DFT results

When N substituting for C in Zr3C2 [R-3c] (25% N) is calculated with r²SCAN, the electronic density of states near the Fermi level (within about 0.4 eV) is 0.597 states/eV per atom.